First-principles data

Crystal  Symmetry  Case  Functional  Remark  Result
AgTa4S8  #194  -  r2SCAN, Reuss's bound at 300 K  -  r2SCAN Reuss-averaged bulk modulus at 300 K 38.9 GPa
In  Fm-3m  -  r2SCAN+rVV10  -  magnetic moment 0.0 μB/atom
Sc5Pd4Pt5ZnSn4 (211) surface  #82  -  DFT (LDA)  -  γ_surf 1.5 J/m²
Ba6WO6F6  R-3  -  r2SCAN+rVV10  -  ΔE_f -3.5 eV atom⁻¹
cadmium diarsenide (100) surface  #98  -  r2SCAN+rVV10  -  γ_surf 0.7 J/m²
V4CoNi3Cu4  P-1  -  DFT (r2SCAN)  -  maximum local magnetic moment 0.93 μB; saturation magnetisation μ_0M_s 0.00 T; abs((N_↑ − N_↓)/(N_↑ + N_↓)) at E_F 0.00 %; energy of the lowest non-ferromagnetic order relative to the ferromagnetic state -22 meV per magnetic atom
CuCd2GaS4  #3  -  DFT (r2SCAN)  -  magnetic moment 0.0 μB/atom
Hf2Os3Ga2 (001) surface  #139  slab: large  BEEF-vdW, on RPBE's structures  -  BEEF-vdW adsorption energy of CO -0.69 eV
sillimanite (Al2SiO5)  Pnma  (010) surface  DFT (r2SCAN)  -  γ_surf 0.8 J/m²
La3BN (031) surface  #62  -  DFT (r2SCAN)  perhaps lowered by a distortion  γ_surf 0.8 J/m²
NiAl2GeO6  #146  -  r2SCAN+U, under hydrostatic pressure  -  bulk modulus B under hydrostatic conditions 237 GPa
MgTi3C2N2  R-3m  -  DFT (r2SCAN)  -  shear modulus G 182 GPa; elastic modulus (E) 435 GPa